Simulation summary

1. NbRhNi in Amm2, (100) surface, 17.3 Å film: LDA near-Fermi-level density of states (DOS, window half-width ≈ 0.2 eV) 0.697 states/eV per atom
2. SrScAs in I4/mmm, (100) surface, 8.7 Å film: PBEsol near-Fermi-level density of states (DOS, window half-width ≈ 0.2 eV) 1.083 states/eV per atom
3. Zr$_{4}$NiP (101) in P4/mcc, no. 124, thickness t = 8.1 Å: LDA near-Fermi-level density of states (DOS, window half-width ≈ 0.2 eV) 1.020 states/eV per atom
4. Y5Sn3 in I4/mcm, (101) surface, 13.5 Å film: HSE06 near-Fermi-level density of states (DOS, window half-width ≈ 0.2 eV) 0.729 states/eV per atom
5. Heusler GdAu$_{2}$In (110), thickness t = 4.9 Å: HSE06 near-Fermi-level density of states (DOS, window half-width ≈ 0.2 eV) 0.433 states/eV per atom, maximum site-projected spin moment 7.127 μ_B
6. In2GaTe3 in C2/m, (100) surface, 19.2 Å film: LDA near-Fermi-level density of states (DOS, window half-width ≈ 0.2 eV) 0.415 states/eV per atom
7. Ta2NbWC2 in P3m1, (11-20) surface, 6.2 Å film: PBEsol near-Fermi-level density of states (DOS, window half-width ≈ 0.2 eV) 0.805 states/eV per atom
8. YZnRhGe$_{2}$ (100) in I$\bar{4}$m2, no. 119, thickness t = 8.0 Å: PBEsol near-Fermi-level density of states (DOS, window half-width ≈ 0.2 eV) 0.524 states/eV per atom
9. MoMn$_{2}$Al (110) in Fm$\bar{3}$m, no. 225, thickness t = 8.2 Å: r2SCAN (remark: doubtful) near-Fermi-level density of states (DOS, window half-width ≈ 0.2 eV) 0.512 states/eV per atom, spin polarisation near the Fermi level 25.15 %, maximum site-projected spin moment 3.888 μ_B
10. MgScIr$_{2}$Ga$_{2}$, (11$\bar{2}$0) slab, around 9 Å in thickness: PBEsol (remark: doubtful) near-Fermi-level density of states (DOS, window half-width ≈ 0.2 eV) 0.441 states/eV per atom
11. NbIr (101) in P4/mmm, no. 123, thickness t = 6.9 Å: r2SCAN (remark: doubtful: the cells may differ in a second way, such as a distortion that only some of them made, so their differences needn't come from the stated change) near-Fermi-level density of states (DOS, window half-width ≈ 0.2 eV) 0.961 states/eV per atom
12. ZrPdIn$_{2}$ (010) in Cmcm, no. 63, thickness t = 10.4 Å: r²SCAN+rVV10 near-Fermi-level density of states (DOS, window half-width ≈ 0.2 eV) 0.532 states/eV per atom
13. NbMo$_{8}$ (110) in I4/mmm, no. 139, thickness t = 6.7 Å: HSE06 near-Fermi-level density of states (DOS, window half-width ≈ 0.2 eV) 0.745 states/eV per atom
14. CaPd$_{2}$InGa (100) in P4/nmm, no. 129, thickness t = 6.5 Å: HSE06 near-Fermi-level density of states (DOS, window half-width ≈ 0.2 eV) 0.316 states/eV per atom
15. LaYPd$_{2}$In$_{4}$ (010) in Amm2, no. 38, thickness t = 11.4 Å: r2SCAN (remark: doubtful) near-Fermi-level density of states (DOS, window half-width ≈ 0.2 eV) 0.504 states/eV per atom
16. TiCoAl$_{2}$ (11$\bar{2}$0) in R3m, no. 160, thickness t = 8.5 Å: PBEsol near-Fermi-level density of states (DOS, window half-width ≈ 0.2 eV) 0.809 states/eV per atom